DFT results

Crystal; Symmetry; System; Functional; Mean isomer shift against a source in SmPd3 [mm/s]
Gd3Co2Ge3; Cmcm; 155Gd Mössbauer spectrum; r²SCAN; 0.41
dhcp gadolinium; -; gadolinium-155 Mössbauer spectra; r²SCAN; 0.08
Gd₅Ru₂; C2/c; gadolinium-155 Mössbauer spectra; r²SCAN; 0.02
Cs₂Gd₂Se₃S; P3m1; gadolinium-155 Mössbauer spectra; r2SCAN+rVV10; 0.52
Gd4Ga2O9; P21/c; 155Gd Mössbauer spectrum; r²SCAN; 0.53
Gd3Pd6Sb5; Pmmn; 155Gd Mössbauer spectrum; r²SCAN; 0.66
Gd₃Lu₁₃O₂₄; C2; gadolinium-155 Mössbauer spectra; r²SCAN; 0.47
Gd₆IrI₁₀; P1̄; gadolinium-155 Mössbauer spectra; r2SCAN+rVV10; 0.48
Gd₆Ni₂Sn; Immm; gadolinium-155 Mössbauer spectra; r²SCAN; 0.14
Gd₃ReO₇; Cmcm; gadolinium-155 Mössbauer spectra; r²SCAN; 0.56
Gd4C2Cl3; Pnma; 155Gd Mössbauer spectrum; r²SCAN; 0.42
Gd₇CoI₁₂; P1; gadolinium-155 Mössbauer spectra; r2SCAN+rVV10; 0.49